zincblende ZnS (space group F-43m, no. 216), vacant Zn site next to Cl replacing S ($\mathrm{Va_{Zn}}$–$\mathrm{Cl_{S}}$), charge -1, atom: Cl with 3 Zn at 2.44 Å, part of the defect by PBEsol ΔSCF on r²SCAN geometries (remark: such values missed their lab check, which had only other elements) => Cl 2p binding energy minus that of chlorine substituting for sulfur in charge state +1 -0.97 eV